Simulation summary

tetragonal ordered PbS0.5Se0.5 (P4/nmm) was studied in DFT-LDA, where its volume per atom equals 26.1 Å^3/atom.

Rb6BiAs (P4/mmm) (at 3 GPa) was studied in PBE+D3(BJ), where its volume per atom equals 34.4 Å^3/atom.